Relaxed structures from a DFT study of Fe on Ga's site at the As core of the Frank partial of vacancy type in GaAs (F-43m)

They can include metastable forms and reference structures, such as a clean host or a free molecule. Learned potentials proposed many of the starting structures, and made any amorphous part.

The defect in the dipole's cell (As308FeGa307, charge -1, net moment 4 μB), relaxed in r2SCAN:
616
Lattice="21.3215 -21.2769 -1.8854 20.0624 21.2769 1.9412 0 0 16.0337" pbc="T T T"
As 23.976 -11.88 0.049
Ga 26.3 -11.051 0.027
As 26.296 -8.59 0.033
Ga 28.543 -7.619 0.009
As 33.07 -7.453 0.034
Ga 7.862 -6.636 0.042
As 28.512 -5.209 0.023
Ga 24.01 -4.546 0.041
As 7.908 -4.171 0.03
Ga 30.555 -3.882 0.036
Ga 10.271 -3.606 -0.041
Ga 3.348 -2.96 0.029
As 24.101 -2.111 0.038
Ga 29.541 -1.7 0.036
Ga 26.364 -1.226 0.022
As 3.49 -0.478 0.04
As 37.707 -0.353 0.049
As 19.105 -18.342 0.09
Ga 21.495 -17.582 0.092
As 21.588 -15.118 0.072
Ga 23.952 -14.346 0.058
Ga 16.947 -14.099 0.076
As 17.002 -11.633 0.069
Ga 19.35 -10.948 0.064
Ga 12.429 -10.399 0.076
As 19.38 -8.497 0.06
As 12.444 -7.945 0.087
Ga 21.704 -7.755 0.052
Ga 14.811 -7.381 0.057
Ga 35.271 -6.261 0.053
As 21.709 -5.309 0.051
As 14.842 -4.949 0.057
Ga 17.188 -4.32 0.062
As 35.277 -3.733 0.051
Ga 37.635 -2.85 0.055
As 17.237 -1.901 0.083
Ga 19.552 -1.168 0.065
Ga 12.648 -0.542 0.075
As 12.537 1.821 0.821
Ga 9.523 7.54 1.748
As 7.394 6.157 1.933
As 14.091 7.673 1.932
As 9.547 10.014 1.872
Ga 11.684 11.332 1.91
Ga 27.485 -14.31 2.021
As 27.485 -11.802 2.038
Ga 29.698 -10.634 2.008
As 29.766 -8.166 2.031
Ga 25.157 -7.773 2.04
Ga 31.893 -6.785 2.041
As 25.153 -5.32 2.042
Ga 27.412 -4.39 2.028
As 31.888 -4.272 2.042
As 4.497 -3.843 2.032
Ga 6.884 -3.172 2.038
Ga 34.052 -2.934 2.048
As 27.726 -1.957 2.031
As 13.684 -1.683 2.049
Ga 22.992 -1.25 2.046
As 7.155 -0.673 2.027
As 34.064 -0.303 2.041
Ga 4.808 0.31 2.021
Ga 31.872 0.995 2.03
As 22.985 1.178 2.043
Ga 25.293 1.953 2.032
As 4.978 2.808 2.007
As 32.155 3.478 2.021
Ga 7.41 3.569 1.976
Ga 34.54 4.034 2.023
As 25.3 4.36 2.022
As 18.528 4.529 2.039
Ga 27.645 4.928 2.02
Ga 20.817 5.303 2.024
As 34.652 6.521 2.012
As 27.724 7.361 2.005
As 20.844 7.742 1.994
Ga 30.103 7.866 2.007
Ga 23.157 8.479 1.997
Ga 16.332 8.585 1.971
As 30.124 10.323 1.998
As 23.186 10.922 1.983
As 16.308 11.029 1.954
Ga 25.525 11.604 1.988
Ga 18.61 11.866 1.966
As 25.56 14.05 1.977
As 18.634 14.323 1.956
Ga 20.973 15.103 1.966
As 21.039 17.562 1.958
As 22.681 -18.408 2.101
Ga 17.937 -17.489 2.093
As 25.131 -15.154 2.065
As 18.065 -15.01 2.08
Ga 20.429 -14.278 2.077
As 20.483 -11.814 2.067
As 13.547 -11.333 2.069
Ga 22.823 -11.049 2.055
Ga 15.9 -10.712 2.072
As 22.845 -8.59 2.053
As 15.922 -8.261 2.07
As 8.958 -7.565 2.053
Ga 18.27 -7.618 2.065
Ga 11.306 -6.955 2.06
As 18.293 -5.181 2.066
As 11.319 -4.473 2.061
Ga 20.607 -4.452 2.057
Ga 13.723 -4.083 2.054
As 20.685 -2.016 2.058
Ga 16.066 -1.059 2.068
Ga 38.948 0.455 2.051
As 16.223 1.333 2.068
Ga 18.497 2.099 2.052
Ga 13.957 5.282 2.165
As 11.542 4.815 2.595
As 12.712 1.539 3.362
As 10.846 6.935 3.694
Ga 12.904 8.3 3.918
As 12.892 10.73 3.93
As 15.147 14.255 3.946
As 17.499 17.6 3.949
As 19.965 20.876 3.948
Ga 26.288 -11.051 4.044
As 26.288 -8.588 4.047
As 12.447 -7.932 4.041
Ga 28.521 -7.589 4.029
As 33.072 -7.462 4.047
As 28.5 -5.189 4.039
Ga 24.015 -4.549 4.049
Ga 30.553 -3.879 4.043
Ga 3.349 -2.961 4.027
Ga 29.539 -1.698 4.02
Ga 19.551 -1.162 4.049
Ga 26.366 -1.232 4.046
As 3.493 -0.479 4
Ga 1.159 0.396 3.996
As 30.532 0.5 4.039
Ga 35.356 0.518 4.037
As 26.396 1.149 4.045
Ga 21.85 2.019 4.044
Ga 15.015 2.123 4.013
As 8.566 2.614 4.043
As 35.616 3.05 4.032
Ga 3.757 3.644 3.988
As 28.735 4.118 4.043
As 21.912 4.453 4.034
Ga 31.122 4.481 4.037
Ga 24.218 5.192 4.041
Ga 17.433 5.348 4.05
As 31.211 6.939 4.017
Ga 33.575 7.484 4.019
As 24.272 7.622 4.002
As 17.441 7.781 3.991
Ga 26.611 8.277 3.988
Ga 19.734 8.585 4.001
As 26.642 10.71 3.986
As 19.747 11.034 3.977
Ga 29.015 11.254 3.999
Ga 15.13 11.777 3.956
Ga 22.072 11.795 3.984
As 22.116 14.25 3.973
Ga 24.468 14.965 3.982
Ga 17.464 15.131 3.958
Ga 19.868 18.4 3.957
As 19.106 -18.342 4.101
Ga 21.496 -17.584 4.105
As 21.587 -15.12 4.084
Ga 23.949 -14.348 4.073
Ga 16.947 -14.104 4.082
As 23.969 -11.882 4.063
As 17.003 -11.638 4.073
Ga 19.351 -10.949 4.071
Ga 12.437 -10.386 4.058
As 19.382 -8.498 4.067
Ga 21.707 -7.757 4.059
Ga 14.81 -7.358 4.076
Ga 7.857 -6.636 4.059
Ga 35.272 -6.262 4.06
As 21.712 -5.311 4.059
As 14.832 -4.919 4.079
Ga 17.184 -4.314 4.069
As 7.898 -4.167 4.063
As 35.277 -3.734 4.051
Ga 37.634 -2.849 4.064
As 24.102 -2.114 4.052
As 17.236 -1.895 4.054
Ga 12.694 -0.75 4.114
As 37.705 -0.352 4.053
Ga 8.24 0.118 4.14
As 19.549 1.268 4.08
As 15.176 4.512 4.093
Ga 10.266 -3.635 4.169
Ga 11.039 3.145 4.277
As 10.346 -1.218 4.806
Ga 28.61 1.828 4.799
Ga 9.565 7.34 5.802
As 9.596 9.886 5.843
As 7.357 6.143 5.905
As 13.998 7.528 5.946
Ga 11.683 11.317 5.932
As 27.495 -11.811 6.041
Ga 29.72 -10.668 5.969
As 29.775 -8.188 6.012
Ga 31.889 -6.78 6.044
Ga 27.411 -4.384 6.049
As 31.886 -4.264 6.049
As 4.467 -3.851 6.04
As 27.744 -1.954 6.047
As 34.123 -0.333 6.049
Ga 4.663 0.337 6.028
Ga 31.931 0.874 6.04
As 22.937 1.167 6.046
Ga 25.217 1.912 6.037
As 4.952 2.818 5.998
As 32.152 3.414 6.03
Ga 7.383 3.592 6.011
Ga 34.525 4.024 6.034
As 25.341 4.341 6.027
Ga 27.67 5.062 6.024
Ga 20.811 5.292 6.043
As 34.65 6.513 6.025
As 27.711 7.459 6.012
As 20.86 7.734 6.001
Ga 30.106 7.886 6.014
Ga 16.251 8.516 5.986
Ga 23.169 8.481 6.005
As 30.133 10.339 6.006
As 23.189 10.922 5.99
As 16.282 10.981 5.965
Ga 25.532 11.586 5.997
Ga 18.589 11.843 5.977
As 25.561 14.037 5.989
As 18.624 14.306 5.965
Ga 20.966 15.095 5.973
As 21.038 17.558 5.963
As 22.69 -18.407 6.114
Ga 17.935 -17.487 6.102
As 25.143 -15.152 6.078
As 18.063 -15.007 6.089
Ga 20.426 -14.277 6.087
Ga 27.505 -14.321 6.053
As 20.482 -11.812 6.077
As 13.537 -11.312 6.075
Ga 22.82 -11.047 6.068
Ga 15.898 -10.723 6.075
As 22.844 -8.587 6.064
As 15.923 -8.278 6.069
Ga 25.155 -7.77 6.054
As 8.973 -7.574 6.06
Ga 18.267 -7.622 6.071
Ga 11.357 -7.086 6.073
As 25.153 -5.317 6.055
As 18.287 -5.187 6.07
As 11.408 -4.66 6.077
Ga 20.602 -4.458 6.062
Ga 13.742 -4 6.088
Ga 6.834 -3.165 6.062
Ga 34.067 -2.949 6.056
As 20.655 -2.023 6.062
As 13.848 -1.556 6.117
Ga 22.967 -1.26 6.052
Ga 16.198 -1.025 6.079
As 6.922 -0.637 6.08
Ga 38.956 0.454 6.059
As 16.048 1.376 6.118
Ga 18.38 2.112 6.073
As 18.513 4.537 6.071
Ga 13.899 5.077 6.077
As 12.121 3.426 6.413
As 10.38 -1.185 7.334
Ga 28.609 1.829 7.273
As 10.706 6.87 7.857
Ga 12.834 8.203 7.942
As 12.874 10.666 7.94
Ga 28.544 -7.622 8.035
As 28.513 -5.211 8.044
As 7.913 -4.171 8.045
Ga 10.276 -3.612 7.979
Ga 3.35 -2.957 8.045
Ga 26.361 -1.226 8.038
Ga 8.33 0.212 7.96
Ga 1.157 0.398 8.034
As 30.53 0.5 8.038
As 26.394 1.155 8.033
As 19.562 1.26 8.048
As 8.588 2.821 8.044
As 35.615 3.047 8.038
Ga 3.772 3.647 8.005
As 28.733 4.124 8.012
As 21.926 4.449 8.04
Ga 31.122 4.482 8.018
Ga 24.228 5.191 8.015
As 31.211 6.941 8.017
Ga 33.571 7.499 8.023
As 24.272 7.621 8.014
As 17.451 7.781 7.986
Ga 26.61 8.273 8.033
Ga 19.742 8.583 7.994
As 26.639 10.706 8.012
As 19.749 11.032 7.982
Ga 29.011 11.249 8.009
Ga 15.109 11.756 7.96
Ga 22.072 11.792 7.991
As 15.139 14.244 7.954
As 22.109 14.247 7.98
Ga 24.459 14.958 7.986
Ga 17.459 15.127 7.965
As 17.5 17.6 7.956
Ga 19.873 18.402 7.965
As 19.988 20.88 7.956
As 19.104 -18.341 8.107
Ga 21.493 -17.58 8.111
As 21.589 -15.117 8.091
Ga 23.952 -14.344 8.084
Ga 16.948 -14.098 8.093
As 23.976 -11.879 8.07
As 17.002 -11.631 8.085
Ga 26.3 -11.052 8.054
Ga 19.35 -10.946 8.08
Ga 12.43 -10.399 8.092
As 26.297 -8.591 8.054
As 19.379 -8.495 8.076
As 12.445 -7.945 8.102
Ga 21.703 -7.755 8.068
As 33.068 -7.455 8.053
Ga 14.813 -7.384 8.07
Ga 7.864 -6.639 8.058
Ga 35.271 -6.263 8.071
As 21.707 -5.308 8.067
As 14.844 -4.953 8.067
Ga 24.009 -4.546 8.057
Ga 17.189 -4.322 8.078
Ga 30.554 -3.882 8.056
As 35.277 -3.734 8.068
Ga 37.634 -2.851 8.073
As 24.098 -2.111 8.054
As 17.24 -1.904 8.099
Ga 29.54 -1.699 8.053
Ga 19.555 -1.17 8.081
Ga 12.707 -0.595 8.095
As 3.492 -0.473 8.056
As 37.705 -0.354 8.065
Ga 35.356 0.516 8.061
Ga 21.86 2.015 8.053
As 15.119 4.523 8.117
Ga 17.392 5.35 8.081
Ga 14.959 2.119 8.225
Ga 10.741 4.366 8.169
As 12.609 1.729 8.872
Ga 9.485 7.559 9.829
As 14.094 7.658 9.946
As 9.537 10.021 9.904
Ga 11.686 11.33 9.936
Ga 27.409 -4.387 10.045
As 4.501 -3.837 10.047
Ga 6.891 -3.167 10.047
As 27.724 -1.955 10.047
As 7.167 -0.657 10.034
Ga 4.809 0.314 10.035
Ga 31.872 0.995 10.046
Ga 25.292 1.952 10.049
As 4.968 2.814 10.027
As 32.155 3.478 10.038
Ga 7.382 3.593 10.04
Ga 34.54 4.034 10.04
As 25.3 4.36 10.041
Ga 27.645 4.927 10.037
Ga 20.829 5.303 10.042
As 7.368 6.173 9.963
As 34.652 6.521 10.028
As 27.725 7.36 10.022
As 20.848 7.743 10.011
Ga 30.103 7.865 10.024
Ga 23.16 8.48 10.014
Ga 16.337 8.583 9.983
As 30.125 10.321 10.015
As 23.188 10.924 9.999
As 16.307 11.026 9.97
Ga 25.527 11.605 10.005
Ga 18.61 11.865 9.983
As 25.562 14.052 9.993
As 18.635 14.322 9.973
Ga 20.974 15.104 9.983
As 21.041 17.564 9.975
As 22.679 -18.409 10.118
Ga 17.937 -17.488 10.11
As 25.133 -15.155 10.091
As 18.064 -15.009 10.097
Ga 20.428 -14.278 10.095
Ga 27.488 -14.311 10.076
As 20.482 -11.813 10.084
As 27.486 -11.804 10.066
As 13.548 -11.333 10.086
Ga 22.821 -11.049 10.076
Ga 15.9 -10.711 10.089
Ga 29.705 -10.645 10.056
As 22.843 -8.589 10.07
As 15.921 -8.26 10.088
As 29.769 -8.174 10.057
Ga 25.155 -7.772 10.059
As 8.958 -7.568 10.069
Ga 18.269 -7.618 10.082
Ga 11.307 -6.959 10.077
Ga 31.893 -6.789 10.063
As 25.151 -5.319 10.059
As 18.291 -5.18 10.085
As 11.322 -4.478 10.081
Ga 20.606 -4.452 10.075
As 31.889 -4.275 10.059
Ga 13.732 -4.112 10.076
Ga 34.052 -2.935 10.066
As 20.683 -2.015 10.077
As 13.703 -1.721 10.082
Ga 22.99 -1.249 10.064
Ga 16.078 -1.07 10.093
As 34.063 -0.304 10.057
Ga 38.947 0.456 10.067
As 22.985 1.178 10.061
As 16.254 1.32 10.107
Ga 18.519 2.094 10.076
As 18.545 4.524 10.059
Ga 14.001 5.263 10.14
As 11.581 4.738 10.55
As 12.751 1.484 11.384
As 10.857 6.864 11.704
Ga 12.899 8.273 11.933
As 12.89 10.71 11.946
Ga 28.518 -7.586 12.047
Ga 3.349 -2.962 12.043
Ga 29.539 -1.698 12.034
As 3.491 -0.48 12.011
Ga 1.157 0.395 12.01
Ga 15.031 2.121 12.041
As 35.615 3.05 12.048
Ga 3.754 3.643 12.018
As 31.211 6.939 12.034
Ga 33.575 7.484 12.036
As 24.272 7.622 12.019
As 17.442 7.783 12.006
Ga 26.61 8.276 12.005
Ga 19.735 8.586 12.015
As 26.641 10.709 12.003
As 19.749 11.035 11.993
Ga 29.015 11.251 12.015
Ga 15.127 11.77 11.972
Ga 22.074 11.797 12
As 15.146 14.249 11.962
As 22.118 14.253 11.989
Ga 24.471 14.968 11.999
Ga 17.463 15.129 11.974
As 17.498 17.599 11.965
Ga 19.867 18.399 11.974
As 19.962 20.876 11.963
As 19.105 -18.342 12.118
Ga 21.495 -17.585 12.124
As 21.586 -15.121 12.102
Ga 23.949 -14.35 12.096
Ga 16.946 -14.104 12.099
As 23.968 -11.883 12.082
As 17.002 -11.638 12.09
Ga 26.287 -11.051 12.068
Ga 19.349 -10.949 12.089
Ga 12.436 -10.388 12.075
As 26.287 -8.588 12.065
As 19.38 -8.498 12.085
As 12.447 -7.935 12.058
Ga 21.705 -7.756 12.076
As 33.077 -7.472 12.063
Ga 14.811 -7.363 12.099
Ga 7.856 -6.639 12.073
Ga 35.273 -6.266 12.077
As 21.71 -5.31 12.076
As 28.498 -5.186 12.055
As 14.834 -4.927 12.109
Ga 24.013 -4.548 12.066
Ga 17.184 -4.317 12.091
As 7.896 -4.17 12.075
Ga 30.553 -3.88 12.059
As 35.278 -3.736 12.067
Ga 37.634 -2.85 12.08
As 24.101 -2.113 12.069
As 17.237 -1.898 12.084
Ga 19.551 -1.163 12.072
Ga 26.365 -1.231 12.062
Ga 12.702 -0.791 12.145
As 37.705 -0.352 12.07
As 30.532 0.5 12.056
Ga 35.356 0.518 12.053
As 26.395 1.15 12.063
As 19.556 1.267 12.109
Ga 21.855 2.019 12.067
As 8.559 2.598 12.061
As 28.735 4.118 12.06
As 15.178 4.513 12.1
As 21.912 4.453 12.057
Ga 31.122 4.481 12.055
Ga 24.218 5.192 12.061
Ga 17.435 5.349 12.058
Ga 10.263 -3.64 12.188
Ga 8.235 0.106 12.161
Ga 11.044 3.063 12.244
As 10.342 -1.225 12.826
Ga 28.61 1.827 12.816
As 7.383 6.116 13.937
Ga 9.624 7.268 13.887
As 9.62 9.844 13.868
Ga 29.73 -10.674 13.976
As 29.776 -8.192 14.023
Ga 4.657 0.329 14.041
As 4.958 2.807 14.014
As 32.152 3.414 14.047
As 25.341 4.341 14.046
Ga 27.67 5.062 14.042
As 34.649 6.513 14.042
As 14.003 7.54 13.965
As 27.71 7.459 14.029
As 20.855 7.735 14.018
Ga 30.106 7.886 14.032
Ga 16.249 8.522 13.999
Ga 23.166 8.48 14.021
As 30.132 10.338 14.023
As 23.187 10.921 14.007
As 16.285 10.985 13.981
Ga 11.685 11.302 13.953
Ga 25.53 11.584 14.013
Ga 18.59 11.845 13.993
As 25.559 14.036 14.006
As 18.625 14.308 13.981
Ga 20.966 15.096 13.989
As 21.038 17.558 13.978
As 22.693 -18.409 14.131
Ga 17.935 -17.488 14.118
As 25.15 -15.158 14.094
As 18.061 -15.008 14.106
Ga 20.424 -14.278 14.103
Ga 27.519 -14.333 14.07
As 20.48 -11.813 14.094
As 27.502 -11.818 14.056
As 13.537 -11.312 14.093
Ga 22.818 -11.047 14.085
Ga 15.898 -10.725 14.095
As 22.843 -8.587 14.081
As 15.923 -8.28 14.092
Ga 25.153 -7.768 14.07
As 8.971 -7.573 14.077
Ga 18.267 -7.624 14.09
Ga 11.356 -7.088 14.09
Ga 31.891 -6.784 14.057
As 25.152 -5.315 14.071
As 18.288 -5.189 14.091
As 11.405 -4.663 14.096
Ga 20.602 -4.458 14.081
Ga 27.41 -4.381 14.064
As 31.888 -4.268 14.064
Ga 13.737 -3.998 14.115
As 4.46 -3.859 14.056
Ga 6.825 -3.176 14.074
Ga 34.068 -2.951 14.072
As 20.657 -2.024 14.083
As 27.744 -1.951 14.063
Ga 22.969 -1.26 14.071
Ga 16.187 -1.019 14.103
As 6.904 -0.662 14.087
As 34.124 -0.334 14.066
Ga 38.957 0.453 14.076
Ga 31.932 0.874 14.056
As 22.94 1.167 14.068
As 16.041 1.384 14.149
Ga 25.219 1.912 14.057
Ga 18.376 2.115 14.096
Ga 7.403 3.559 14.068
Ga 34.525 4.024 14.051
As 18.498 4.541 14.092
Ga 13.893 5.087 14.076
Ga 20.8 5.293 14.062
As 13.838 -1.553 14.163
As 12.023 3.576 14.355
Ga 28.611 1.829 15.29
As 10.344 -1.181 15.353
As 10.811 6.717 15.902
Ga 8.27 0.223 15.976
As 8.642 2.74 16.048
Ga 3.779 3.639 16.02
As 28.734 4.124 16.029
Ga 31.123 4.482 16.035
Ga 24.223 5.191 16.033
As 31.211 6.941 16.035
Ga 33.571 7.498 16.04
As 24.269 7.621 16.031
As 17.444 7.786 16.003
Ga 12.805 8.194 15.96
Ga 19.736 8.583 16.011
As 12.882 10.661 15.957
As 26.638 10.706 16.029
As 19.746 11.031 15.999
Ga 29.009 11.25 16.026
Ga 15.108 11.757 15.978
Ga 22.069 11.79 16.008
As 15.142 14.245 15.971
As 22.106 14.243 15.997
Ga 24.454 14.953 16.003
Ga 17.46 15.128 15.982
As 17.501 17.6 15.973
Ga 19.874 18.402 15.981
As 19.989 20.879 15.972
Ga 1.159 0.396 16.051
As 30.531 0.5 16.055
Ga 35.357 0.516 16.078
As 26.397 1.154 16.051
As 19.559 1.262 16.068
Ga 21.857 2.016 16.072
As 35.615 3.047 16.055
As 21.92 4.45 16.057
As 15.076 4.557 16.149
Ga 17.361 5.355 16.098
Ga 26.608 8.273 16.05
Ga 14.913 2.161 16.23
Fe 10.762 4.156 16.314
